formula, symmetry, method, remark, formation energy [eV per atom], measured
InGaTlSb3, Imm2, PET-MAD-S 1.6 (machine-learned potential), -, -0.12, -
GeGaInSe4, I-4m2, MACE-MPA-0 (machine-learned potential), -, -0.28, -
Ag2ClBr, "P3m1, trigonal", DFT-PBEsol, -, -0.38, -
Cs2LiSbI6, "Fm-3m, cubic", DFT-PBEsol, -, -1.20, -
rock-salt SnAs, Fm-3m, DFT-r2SCAN, -, -0.06, -
NiCu2, "Fm-3m, cubic", PET-OMat-S (machine-learned potential), -, 0.44, -
LaTe2, "P63/mmc, hexagonal", SevenNet-0 (machine-learned potential), doubtful: it includes the strain energy of another functional's geometry, -1.20, -
Bi2MgSnO6, "P4/mmm, tetragonal", MACE-MPA-0 (machine-learned potential), -, -1.56, -
NiFe, "Pm-3m, cubic", DFT-r2SCAN, doubtful: it includes the strain energy of another functional's geometry, 0.04, -
TaNbN2, P-6, DFT-PBEsol, -, -1.38, -
PtO2, "Fm-3m, cubic", DFT-r2SCAN, doubtful, -0.12, "PtO2 (phase not stated): formation enthalpy = -134 kJ/mol, or -0.464 eV/atom (298 K)"
TaNb2WC4, "R3m, rhombohedral", PET-OMAD-S (machine-learned potential), -, -0.44, -
NbWS2Se2, P-6m2, PBE+D3(BJ), -, -0.86, -
PtCuAl3, "I4mm, tetragonal", PET-OMat-S (machine-learned potential), -, -0.42, -
BaPbTi2O6, Pmm2, DFT-PBE, doubtful: it includes the strain energy of another functional's geometry, -2.68, -
Ni3HgC, "Pm-3m, cubic", MACE-MPA-0 (machine-learned potential), -, 0.13, -
Mg2MnB6, C2/m, DFT-PBE, -, -0.15, -
Al3PAs2, "P3m1, trigonal", SCAN, doubtful: it includes the strain energy of another functional's geometry, -0.65, -
HfTa2Nb2N5, "I4mm, tetragonal", DFT-PBE, -, -1.08, -
LaIrSi3, "I4mm, tetragonal", SCAN, doubtful: it includes the strain energy of another functional's geometry, -0.92, -
InGaAlP3, C222, PW91, doubtful: it includes the strain energy of another functional's geometry, -0.42, -
ScZrCu2, "Pm, monoclinic", PW91, doubtful: it includes the strain energy of another functional's geometry, -0.18, -
Ta2NbSi6, C222, DFT-PBEsol, -, -0.61, -
TaW3S7Se, "P3m1, trigonal", DFT (LDA), doubtful: it includes the strain energy of another functional's geometry, -1.01, -
Li4GeSiS6, "Cm, monoclinic", PET-OMat-S (machine-learned potential), -, -0.99, -
MnCo3, "P4/mmm, tetragonal", PET-OMat-S (machine-learned potential), -, 0.03, -
Ga3AlN4, "P3m1, trigonal", WC, doubtful: it includes the strain energy of another functional's geometry, -0.96, -
ZnO, "F-43m, cubic", PBE+D3(BJ), -, -1.44, "ZnO (hexagonal, P63mc): formation enthalpy = -350.5 kJ/mol (298 K)"
Ga5AlN6, "R3, rhombohedral", DFT (LDA), doubtful: it includes the strain energy of another functional's geometry, -1.12, -
W2S3Se, "P3m1, trigonal", rev-vdW-DF2, -, -0.59, -
InNi2Sb, "P-6m2, hexagonal", DFT-r2SCAN, doubtful: it includes the strain energy of another functional's geometry, -0.21, -
Zr2TiO6, Immm, DFT-PBEsol, -, -3.29, -